Computed values

Crystal	Space group	System	Functional	Remark	Result
Sc6AlN7	Immm	(001)-plane biaxial strain: -1.6%	PET-OMAD-S (machine-learned potential)	-	V/N 10.5 A^3/atom
Fe2Pd7	Fmmm	-	HSE06 hybrid DFT	-	total magnetic moment per atom 1.04 μB per atom
Rb2InScS4	P2/m	-	r2SCAN+D3(BJ)-ATM	doubtful	m_h* (harmonic average over directions) 0.823 m₀
TaHfMoRh	P4mm	at the lattice parameters of TaNbMoRh	HSEsol	-	DOS within ~0.2 eV of E_F 0.326 states/eV per atom
TaMoN	P4/nmm	-	SevenNet-0 (machine-learned potential)	without LO-TO splitting	highest optical phonon frequency at Γ 519 cm^-1
MgRh2	Fd-3m	-	WC	-	DOS within ~0.2 eV of E_F 1.070 states/eV per atom
ordered ZnS0.25Te0.75	Pmm2	-	DFT (PBEsol)	-	ΔH_f -0.47 eV per atom
CaMg3Ge8	R-3m	-	DFT (PBEsol)	-	bulk elastic modulus 55 GPa
As3SbSe2Te4	R3m	-	GW (G0W0@HSE06)	doubtful	calculated minimum direct band gap 0.399 eV
CsKTe	R-3m	-	WC	-	calculated minimum direct band gap 2.099 eV
ordered Ba0.5Ca0.5MgIn	P-3m1	-	HSE06 hybrid DFT	-	elastic tensor component C33 47.89 GPa; elastic tensor component C44 16.72 GPa; ν (Hill average) 0.209; longitudinal acoustic velocity (polycrystalline average) 3.871 km/s; polycrystalline shear wave velocity 2.347 km/s; elastic-constant Debye temperature T_D 244.8 K
TlAlPAs	R3m	-	HSE06 hybrid DFT	-	ΔH_f -0.23 eV per atom